First-principles data

Q: What does r²SCAN+rVV10 give for (Ge, Ce) co-doped monoclinic Hf0.5Zr0.5O2 (P21/c) with 6.25% Ge and 6.25% Ce on the cation sites (σ = 0, single SQS configuration, Hf14Zr14Ge2Ce2O64)?
A: The mean Bader charge of Ge is 2.50 e, the mean Bader charge of Hf is 2.72 e, the mean Bader charge of Zr is 2.68 e, the mean Bader charge of Ce is 2.41 e and the mean Bader charge of O is -1.34 e.